Calculated properties

| crystal | symmetry | theory | remark | E_form [eV per atom] |
|---|---|---|---|---|
| Al3Pt2Sc | P6/mmm | r2SCAN meta-GGA | - | -1.00 |
| Zn4W2Ti5Hf | I4/mmm | DFT-LDA | doubtful: it includes the strain energy of another functional's geometry | -0.16 |
| InGa2S2Se | Cm | DFT-LDA | doubtful: it includes the strain energy of another functional's geometry | -0.58 |
| Sn3Ag2Ba | P6/mmm | r2SCAN meta-GGA | - | -0.28 |
| NbTaRu2N4 | P3m1 | RPA@r2SCAN | - | -0.07 |
| SnAu2BaSe4 | I222 | HSE06 hybrid DFT | - | -0.82 |
| PdSr2 | I4/mcm | DFT (PBEsol) | - | -0.38 |
| PdMg5 | P4/mmm | MS-B86bl | - | -0.25 |
| SnInCu | R-3m | r2SCAN+D3(BJ)-ATM | - | -0.01 |
| MgCaAuAg | F-43m | DFT (PBEsol) | - | -0.46 |
| SnWHf | I4/mmm | DFT (PBEsol) | - | -0.09 |
| NaC2N2Br | C2/m | HSE06 hybrid DFT | - | 0.15 |